Within r2SCAN meta-GGA, the Y–vacancy complex (Y_Zr–V_O) in monoclinic ZrO2 (defect charge -1, O site with CN = 3, host d(O–Zr) = 2.05–2.16 Å) (remark: the vacancy's electrons may be shared out unevenly) is found to have a mean Bader charge on 2 O atoms at 3.6 Å from the defect centre of -1.35 e and a Bader charge of one Zr atom 4.1 Å from the defect center of 2.65 e.

A surface O atom (bonded to 3 Hf, and to Al of the adsorbate; 3.1 Å below the adsorbate-free surface's top heavy atom) beside intact adsorbed AlEt3 on amorphous HfO2 with a surface fluorine density of 6.7 nm⁻² (surface concentration Γ = 0.84 nm⁻²) was studied in r2SCAN on r2SCAN+rVV10 geometries (remark: one small patch, and a learned potential made the glass; the surface is metastable, as it has a lower form), where its Q_Bader of O (ground state) equals -1.47 e and its O Bader charge (core-hole state, incl. hole charge) equals -0.89 e.

A surface O atom (bonded to 2 H and Zn; donating 2 H bonds to O; 0.6 Å above the adsorbate-free surface's top heavy atom) beside intact adsorbed HfCl4 on hydroxylated wurtzite ZnO(0001) surface with 5.6 OH per nm² in bridge sites (surface concentration Γ = 0.92 nm⁻²) was studied in r2SCAN on r2SCAN+rVV10 geometries (remark: the slab has an unscreened polarization field; a bond of the surface opens), where its Q_Bader of O (ground state) equals -1.36 e and its O Bader charge (core-hole state, incl. hole charge) equals -0.88 e.

The Al–Ge complex (Al_Y–Ge_Y) in bixbyite Y2O3 (q = +1, Y sites with Y–O = 2.28 Å (×6) and Y–O = 2.25–2.33 Å (×6), respectively) was studied in r2SCAN meta-GGA, where its Bader charge of one O atom 2.8 Å from the defect center (higher value of the 2 types at that distance) equals -1.39 e, its Bader charge of one Y atom 3.0 Å from the defect center equals 2.22 e, its Bader charge of one O atom 3.4 Å from the defect center equals -1.43 e, its Bader charge of one O atom 3.5 Å from the defect center equals -1.54 e, its Bader charge of one Y atom 3.6 Å from the defect center equals 2.21 e and its Bader charge of one O atom 3.7 Å from the defect center equals -1.55 e.